DFT results

With r²SCAN ΔSCF on HSE06 geometries, we obtain for an added S atom (bonded to 1 Si at 2.04 Å; 0.4 Å into the amorphous SiO2 from the Si0.75Ge0.25/SiO2 interface at the channel's upper face) at a Si dangling bond (backed by one Ge, one O and one Si) with added S (charge -1; 0.2 Å into the Si0.75Ge0.25 from the Si0.75Ge0.25/SiO2 interface at the channel's upper face) in a stack of Si0.75Ge0.25(001) channel strained to Si with HfO2/SiO2 as gate dielectric (remark: atoms' shifts narrowly missed their lab check; one small model of the interface; the alloy is an ordered stand-in) a S 2p3/2 core-level energy below the Si0.75Ge0.25 valence band maximum, with one-point calibration to experiment of 159.52 eV.
With r²SCAN ΔSCF on r²SCAN+rVV10 geometries, we obtain for an S atom (in C2H5S; bonded to C, and to Si of the surface) of reacted EtSH (split into C2H5S (on Si) and H (on C)) on clean hexagonal 4H-SiC(11-20) (surface coverage 0.93 nm⁻²) (remark: its lab check passed, but had no case like this; other products may be lower) a binding energy Eb of the sulfur 2p3/2 level with respect to the vacuum level of the surface without adsorbates (calibrated to one measured line) of 167.00 eV.
Calculations on an S atom (bonded to Ti of the surface) of adsorbed atomic S on bare TiN (100) substrate (surface coverage 0.86 nm⁻²) with RPBE ΔSCF on r²SCAN+rVV10 geometries (remark: its lab check passed, but had no case like this; a bond of the surface opens) yield a S 2p3/2 binding energy (referenced to the Fermi level, calibrated to one measured line) of 159.98 eV.
With PBEsol ΔSCF on HSE06 geometries, we obtain for an added S atom (bonded to 3 O at 1.50 to 1.60 Å; 0.3 Å into the amorphous InGa3Zn2O8 from the interface) at an O vacancy with added S (charge +6; 0.3 Å into the amorphous InGa3Zn2O8 from the interface) in a stack of amorphous Al2O3 on amorphous InGa3Zn2O8 (remark: atoms' shifts narrowly missed their lab check; one small model of the interface; includes a wider rearrangement of the stack; an unsure alignment; atoms move off their sites; the passivant doesn't stay bonded at the defect) a S 2p3/2 core-level binding energy referenced to the a-InGa3Zn2O8 VBM (calibrated against one experimental line) of 166.18 eV.
Calculations on an S atom (bonded to 4 Ta of the surface) of reacted H2S (split into S (on Ta) and 2 × H (on Ta)) on adsorbate-free Ta(110) (surface coverage 0.81 nm⁻²) with RPBE ΔSCF on r²SCAN+rVV10 geometries (remark: other products may be lower) yield a S 2p3/2 binding energy (referenced to the Fermi level, calibrated to one measured line) of 161.55 eV.
Calculations on an S atom (in OS; bonded to O, and to Ta of the surface) of reacted SOCl2 (split into OS (on Ta) and 2 × Cl (on Ta)) on distorted form of the adsorbate-free c-TaN(100) surface (surface coverage 0.65 nm⁻²) with RPBE ΔSCF on r²SCAN+rVV10 geometries (remark: its lab check passed, but had no case like this; the thin slab distorts; the surface is metastable, as it has a lower form; the slab is probably too thin, so it may be 0.4 eV off; other products may be lower) yield a S 2p3/2 binding energy (referenced to the Fermi level, calibrated to one measured line) of 162.15 eV.
With HSE06 ΔSCF on r²SCAN+rVV10 geometries, we obtain for a surface S atom (bonded to 3 Zn; accepting an H bond from N, accepting an H bond from S; 2.0 Å below the adsorbate-free surface's top heavy atom) beside reacted NH3 (turned into NH4 (with H from the slab, with no bond to the surface)) on zinc-blende ZnS(110), with one H2S for each top Zn, a third of them split into SH and H (coverage 0.82 per nm²) (remark: its lab check passed, but had no case like this; the surface is metastable, as it has a lower form; other products may be lower) a binding energy Eb of the sulfur 2p3/2 level with respect to the vacuum level of the surface without adsorbates (calibrated to one measured line) of 166.09 eV and a S 2p3/2 binding energy shift relative to the substrate peak of -0.27 eV.